First-principles data

At the DFT (r2SCAN) level, hexagonal RhSnTh (P-62m, No. 189) (wavelength: 633, thickness: 10) shows a b* of 0.0, a CIE 1976 a,b chroma of 3, a solar absorptivity of a planar surface of 48 %, a daylight transmittance at a film thickness of 10 nm of 22 %, a width of the hyperbolic energy window of 0.00 eV and a difference in %R between polarizations (λ = 633 nm) of 6 points.
At the DFT-PBEsol level, cubic Mo₃N₄Zr (Pm-3m, No. 221) (wavelength: 633, thickness: 10) shows a b* of 13, a CIE 1976 a,b chroma of 16, a solar absorptivity of a planar surface of 20 %, a daylight transmittance at a film thickness of 10 nm of 39 %, a width of the hyperbolic energy window of 0.00 eV and a difference in %R between polarizations (λ = 633 nm) of 0 points.
At the DFT (r2SCAN) level, tetragonal Al₂MnNi (P4/mmm, No. 123) (wavelength: 633, thickness: 10) shows a b* of -1, a CIE 1976 a,b chroma of 2, a solar absorptivity of a planar surface of 42 %, a daylight transmittance at a film thickness of 10 nm of 34 %, a width of the hyperbolic energy window of 0.00 eV and a difference in %R between polarizations (λ = 633 nm) of 4 points.
At the DFT-PBEsol level, ScTe (P63/mmc) (wavelength: 555, thickness: 200) shows a b* of 1, a CIE 1976 a,b chroma of 9, a solar absorptivity of a planar surface of 51 %, a daylight transmittance at a film thickness of 200 nm of 0.00 %, a width of the hyperbolic energy window of 0.00 eV and a difference in %R between polarizations (λ = 555 nm) of 7 points.
At the DFT-PBEsol level, hexagonal InPd₂Te (P-6m2, No. 187) (wavelength: 633, thickness: 10) shows a b* of 6, a CIE 1976 a,b chroma of 6.4, a solar absorptivity of a planar surface of 41 %, a daylight transmittance at a film thickness of 10 nm of 22 %, a width of the hyperbolic energy window of 0.00 eV and a difference in %R between polarizations (λ = 633 nm) of 12 points.
At the DFT-PBEsol level, cubic CoGePb (F-43m, No. 216) (wavelength: 555, thickness: 200) shows a b* of 1, a CIE 1976 a,b chroma of 5, a solar absorptivity of a planar surface of 40 %, a daylight transmittance at a film thickness of 200 nm of 0.00 %, a width of the hyperbolic energy window of 0.00 eV and a difference in %R between polarizations (λ = 555 nm) of 0 points.
At the DFT (r2SCAN) level, D022 hafnium trialuminide (wavelength: 633, thickness: 10) shows a b* of -4, a CIE 1976 a,b chroma of 5, a solar absorptivity of a planar surface of 47 %, a daylight transmittance at a film thickness of 10 nm of 16 %, a width of the hyperbolic energy window of 0.00 eV and a difference in %R between polarizations (λ = 633 nm) of 15 points.
At the DFT-PBEsol level, SrNi2Ir3 (P6/mmm) (wavelength: 633, thickness: 10) shows a b* of -4, a CIE 1976 a,b chroma of 4, a solar absorptivity of a planar surface of 29 %, a daylight transmittance at a film thickness of 10 nm of 13 %, a width of the hyperbolic energy window of 0.00 eV and a difference in %R between polarizations (λ = 633 nm) of 0 points.
According to DFT-PBEsol, Ti3Al (P63/mmc) (wavelength: 633, thickness: 10) has a b* of -2, a CIE 1976 a,b chroma of 2, a solar absorptivity of a planar surface of 39 %, a daylight transmittance at a film thickness of 10 nm of 17 %, a width of the hyperbolic energy window of 0.00 eV and a difference in %R between polarizations (λ = 633 nm) of 0 points.
At the DFT-PBEsol level, chromium aluminum carbide MAX phase (wavelength: 633, thickness: 10) shows a b* of -1, a CIE 1976 a,b chroma of 5, a solar absorptivity of a planar surface of 48 %, a daylight transmittance at a film thickness of 10 nm of 24 %, a width of the hyperbolic energy window of 0.00 eV and a difference in %R between polarizations (λ = 633 nm) of 15 points.
According to r2SCAN+rVV10, BaCu (P63/mmc) (wavelength: 633, thickness: 10) has a b* of 16, a CIE 1976 a,b chroma of 16, a solar absorptivity of a planar surface of 41 %, a daylight transmittance at a film thickness of 10 nm of 50 %, a width of the hyperbolic energy window of 0.00 eV and a difference in %R between polarizations (λ = 633 nm) of 12 points.
According to DFT (r2SCAN), tetragonal Cu₂PrSn₂ (P4/nmm, No. 129) (wavelength: 500, thickness: 10) has a b* of 1, a CIE 1976 a,b chroma of 1, a solar absorptivity of a planar surface of 41 %, a daylight transmittance at a film thickness of 10 nm of 21 %, a width of the hyperbolic energy window of 0.00 eV and a difference in %R between polarizations (λ = 500 nm) of 7 points.
At the r2SCAN+rVV10 level, hexagonal CHf₂Se (P6₃/mmc, No. 194) (wavelength: 633, thickness: 10) shows a b* of 11, a CIE 1976 a,b chroma of 12, a solar absorptivity of a planar surface of 48 %, a daylight transmittance at a film thickness of 10 nm of 39 %, a width of the hyperbolic energy window of 0.00 eV and a difference in %R between polarizations (λ = 633 nm) of 20 points.
According to DFT (r2SCAN), trigonal Co₆H (P-31m, No. 162) (wavelength: 633, thickness: 10) has a b* of -3, a CIE 1976 a,b chroma of 3, a solar absorptivity of a planar surface of 32 %, a daylight transmittance at a film thickness of 10 nm of 13 %, a width of the hyperbolic energy window of 0.00 eV and a difference in %R between polarizations (λ = 633 nm) of 3 points.
According to DFT (r2SCAN), TiTa3C4 (Pm-3m) (wavelength: 1240, thickness: 10) has a b* of 13, a CIE 1976 a,b chroma of 15, a solar absorptivity of a planar surface of 38 %, a daylight transmittance at a film thickness of 10 nm of 49 %, a width of the hyperbolic energy window of 0.00 eV and a difference in %R between polarizations (λ = 1240 nm) of 0 points.
According to r2SCAN+rVV10, rhombohedral InSb₂Te₄ (R-3m, No. 166) (wavelength: 633, thickness: 10) has a b* of -7, a CIE 1976 a,b chroma of 7, a solar absorptivity of a planar surface of 38 %, a daylight transmittance at a film thickness of 10 nm of 11 %, a width of the hyperbolic energy window of 0.00 eV and a difference in %R between polarizations (λ = 633 nm) of 4 points.
According to DFT (r2SCAN), rhombohedral C₄Nb₃Zr (R-3m, No. 166) (wavelength: 633, thickness: 10) has a b* of 4, a CIE 1976 a,b chroma of 8, a solar absorptivity of a planar surface of 43 %, a daylight transmittance at a film thickness of 10 nm of 46 %, a width of the hyperbolic energy window of 0.00 eV and a difference in %R between polarizations (λ = 633 nm) of 3 points.
At the DFT (r2SCAN) level, orthorhombic HgPbSe (Cmme, No. 67) (wavelength: 555, thickness: 200) shows a b* of -8, a CIE 1976 a,b chroma of 8, a solar absorptivity of a planar surface of 50 %, a daylight transmittance at a film thickness of 200 nm of 0.00 %, a width of the hyperbolic energy window of 0.00 eV and a difference in %R between polarizations (λ = 555 nm) of 4 points.
According to DFT (r2SCAN), cubic GeLi₂Pd (F-43m, No. 216) (wavelength: 633, thickness: 10) has a b* of 34, a CIE 1976 a,b chroma of 35, a solar absorptivity of a planar surface of 19 %, a daylight transmittance at a film thickness of 10 nm of 70 %, a width of the hyperbolic energy window of 0.00 eV and a difference in %R between polarizations (λ = 633 nm) of 0 points.
At the DFT-PBEsol level, tetragonal InTa₂Ti₂ (I4/mmm, No. 139) (wavelength: 555, thickness: 200) shows a b* of 8, a CIE 1976 a,b chroma of 9, a solar absorptivity of a planar surface of 40 %, a daylight transmittance at a film thickness of 200 nm of 0.00 %, a width of the hyperbolic energy window of 0.00 eV and a difference in %R between polarizations (λ = 555 nm) of 6 points.
According to DFT (r2SCAN), monoclinic Fe₁₃Ge₂ (C2/m, No. 12) (wavelength: 633, thickness: 10) has a b* of 5, a CIE 1976 a,b chroma of 5, a solar absorptivity of a planar surface of 38 %, a daylight transmittance at a film thickness of 10 nm of 26 %, a width of the hyperbolic energy window of 0.00 eV and a difference in %R between polarizations (λ = 633 nm) of 1 points.
According to DFT (r2SCAN), hexagonal Fe₃GaSi₂ (P6/mmm, No. 191) (wavelength: 413, thickness: 10) has a b* of 6, a CIE 1976 a,b chroma of 6, a solar absorptivity of a planar surface of 46 %, a daylight transmittance at a film thickness of 10 nm of 23 %, a width of the hyperbolic energy window of 0.00 eV and a difference in %R between polarizations (λ = 413 nm) of 9 points.
According to DFT-PBEsol, hexagonal AlB₆V₂ (P6/mmm, No. 191) (wavelength: 633, thickness: 10) has a b* of 1, a CIE 1976 a,b chroma of 1, a solar absorptivity of a planar surface of 39 %, a daylight transmittance at a film thickness of 10 nm of 24 %, a width of the hyperbolic energy window of 0.00 eV and a difference in %R between polarizations (λ = 633 nm) of 9 points.
At the DFT-PBEsol level, cubic BIr₆Mg₂ (Fm-3m, No. 225) (wavelength: 633, thickness: 10) shows a b* of 10, a CIE 1976 a,b chroma of 10, a solar absorptivity of a planar surface of 33 %, a daylight transmittance at a film thickness of 10 nm of 23 %, a width of the hyperbolic energy window of 0.00 eV and a difference in %R between polarizations (λ = 633 nm) of 0 points.